With DFT-r2SCAN, we obtain for orthorhombic V₂MnAl in Immm a plasma frequency of 3.26 eV, an rms electron group velocity at EF of 2.54 ×10⁵ m/s, a ρλ of 12.6 ×10⁻¹⁶ Ω m², a smallest intraband plasma frequency of 1.94 eV, a maximum plasma energy ħω_p of 4.49 eV and a resistivity scaling figure of merit ρλ for the best axis of 6.96 ×10⁻¹⁶ Ω m².

Calculations on Ba4Mn3PuO12 in C2/m with r2SCAN+U yield an E_f of -2.77 eV per atom.

With r2SCAN+U, we obtain for orthorhombic BaMnO₂Cl in Cmcm a magnitude of the Mn quadrupole coupling constant of 87.3 MHz, a highest nuclear quadrupole resonance frequency of manganese of 26.1 MHz, an electric field gradient (EFG) Vzz at oxygen nuclei of -3.14 ×10²¹ V/m², a quadrupole asymmetry parameter for oxygen of 0.44, a magnitude of the O quadrupole coupling constant of 1.95 MHz and a highest nuclear quadrupole resonance frequency of oxygen of 0.564 MHz.

Calculations on K3Al2(PO4)3 in Pna21 with r2SCAN shifted to the HSE06 gap yield a static refractive index n(0) of 1.49, an electronic part of the relative permittivity (εel) of 2.23, a RI at 589 nm of 1.50, a long-wavelength birefringence of 0.005, a 589 nm birefringence of 0.005 and a V-number of 83.

With r2SCAN+U+rVV10, we obtain for Rb2NiCl7 in C2/c a saturation magnetic polarisation Js of 0.042 T.

With DFT-r2SCAN, we obtain for hexagonal AcH₂F in P6₃/mmc an energy separation between the two highest valence bands of 0.99 eV.

With r2SCAN+U shifted to the HSE06 gap, we obtain for cubic MnZrF6 in Fm-3m a static refractive index n(0) of 1.43, an electronic part of the relative permittivity (εel) of 2.04, a RI at 589 nm of 1.44, a V-number of 65, an energy at which direct absorption first reaches 1 per micrometre of 7.12 eV and a theoretical offset of the absorption onset above the band gap of 1.22 eV.

Calculations on trigonal CrRhAsO₆ in P3̄1c with r2SCAN+U yield a magnetic moment of 0.22 Bohr magnetons per atom.

Calculations on TaCoGe in F-43m with DFT-HSE06 yield a theoretical smallest valence-to-conduction band separation at the same k-point of 2.29 eV, a theoretical band-gap energy (incl. SOC) of 1.71 eV and a theoretical smallest same-k valence-to-conduction gap with SOC of 2.06 eV.

With DFT-r2SCAN, we obtain for tetragonal Sr₂Pt₇AlAs₃ in I4̄m2 a lightness in the CIE L*a*b* color space of 77, a CIELAB red-green coordinate a* of 0.00, a CIELAB b* of 6 and a chroma in the CIE L*a*b* colour space of 6.

With DFT-HSE06, we obtain for monoclinic ordered Hf₀.₅Zr₀.₅PdSn in Pm a theoretical bandgap of 0.61 eV.

Calculations on monoclinic Y₃Pt₄Al₇ in C2/m with DFT-r2SCAN yield a bulk elastic modulus of 123 GPa.